Simulation summary

Q: What does r2SCAN give for CrCu$_{2}$Na$_{4}$O$_{6}$ (space group Cm, #8)?
A: The magnetic moment is 0.31 μB per atom.